First-principles data

Ga₂AlSbAs₂ (Cm, no. 8) by vdW-DF-cx => volume per atom 25 Å3/atom
Al2NP (P-3m1) by PET-OMat-S (machine-learned potential) => volume per atom 12 Å3/atom
NaCl-type VO by r2SCAN+rVV10 => average DOS within approximately ±0.2 eV of the Fermi level 1.155 states/eV per atom, average electron speed at the Fermi level 4.240 10⁵ m/s
double perovskite Cs₂InSbBr₆, (111) biaxial strain, ε = -3% by HSE06 => calculated minimum direct energy gap 0.154 eV
HfTi3Si4 (Pmmn) by PBEsol => formation energy per atom -0.6 eV/atom
TaSiCSn (Pmm2, no. 25), (001) biaxial strain, ε = -2.4% by PBE => average DOS within approximately ±0.2 eV of the Fermi level 0.452 states/eV per atom, average electron speed at the Fermi level 4.537 10⁵ m/s, mean in-plane normal stress in the tension-positive convention -5.937 GPa
CdSnBr₆, two-dimensional (2D) nanosheet by PBE+D3(BJ) => E_vac − E_VBM 6.8 eV
PtNi₄CuAl₆ (Pm, no. 6), uniaxial strain ε = +1.5% along [010] by PBEsol => longest Ni bond length in the first coordination shell 2.964 Å, average Poisson strain -0.613 %
H₂SeO₃ (P1, no. 1) by r2SCAN+D3(BJ) => effective mass of electrons 1.16 mₑ
In₄SSe₂Te₃, two-dimensional (2D) nanosheet, fixed Sb₄SSe₂Te₃ cell by HSE06@PBE => calculated minimum direct energy gap 0.843 eV
TiNbAlC (P-6m2, no. 187) by PET-MAD-S 1.6 (machine-learned potential) => G_Hill 120.7 GPa, E_Hill 287.6 GPa, elastic constant C11 313.9 GPa, elastic constant C12 66.23 GPa, elastic constant C13 94.58 GPa, elastic constant C33 260.0 GPa
HfWTi2Si4 (Pm), +3% biaxial strain in the (010) plane, other dimensions held by SevenNet-l3i5 (machine-learned potential) => energy difference ΔE with respect to the unstrained lattice 30.38 meV per atom, mean in-plane normal stress in the tension-positive convention 9.876 GPa
Bi₂Te₃, two-dimensional (2D) nanosheet, +1% in-plane biaxial strain by PBE => E_vac − E_VBM 5.5 eV
HfSiO₄ (Imm2, no. 44), under 7.5 GPa by r2SCAN => cell length a 5.688 Å, cell length b 7.894 Å, cell length c 9.317 Å, density 4.296 g/cm^3, average distance from each atom to its closest neighbor 1.673 Å, mean distance d_avg of the 4 nearest atoms from the Hf site 1.917 Å; vs observed: HfSiO4 (tetragonal, I41/amd) at ambient pressure: density 7 g/cm³ (298 K)
CaSc₂Si₂O₈ (P-3c1, no. 165) by MACE-MPA-0 (machine-learned potential) => G_Hill 27.45 GPa, E_Hill 73.68 GPa, elastic constant C11 120.5 GPa, elastic constant C12 50.97 GPa, elastic constant C13 60.60 GPa, elastic constant C33 115.0 GPa
β-SnTe by r2SCAN => polycrystalline longitudinal sound velocity 3.649 km s⁻¹, v_t (polycrystal) 2.189 km s⁻¹, elastic Debye temperature θ_D 226.2 K; vs observed: longitudinal speed of sound 3.23 km/s (298 K), transverse speed of sound 1838 m/s, or 1.838 km/s, Debye temperature 140 K (cubic)
Li₂NbSbO₆ (R3, no. 146) by PBE => volume per atom 11 Å3/atom
InScZnO4 (R3m), at 12 GPa by rev-vdW-DF2 => effective mass of electrons 0.28 mₑ
CsRbLiInCl₆ (F-43m, no. 216) by HSE06@PBE => calculated bandgap 4.4 eV
BiRuO₃ (R3c, no. 161), (11-20) biaxial strain, ε = +2% by PBEsol => cell length c 12.66 Å, density 9.924 g/cm^3, average distance from each atom to its closest neighbor 2.096 Å, shortest Bi–neighbor distance in the first coordination shell 2.335 Å, longest Bi bond length in the first coordination shell 2.462 Å, ε_zz (z normal to the (11-20) plane) -2.228 %
YB6 (Pm-3m), on the lattice of LaB6 by PBEsol => calculated bandgap 0.0 eV
In2Ga2AlAs5 (R3m) by RPBE (remark: doubtful: it includes the strain energy of another functional's geometry) => formation energy per atom -0.3 eV/atom
GaAl2Sb2As (Imm2) by LDA => harmonic mean of the directional hole effective masses 0.123 mₑ
ZrNbFe₄ (F-43m, no. 216) by PBEsol => average DOS within approximately ±0.2 eV of the Fermi level 1.203 states/eV per atom, spin polarization P close to the Fermi level -30.83 %, maximum spin magnetic moment on a single atom 1.631 μB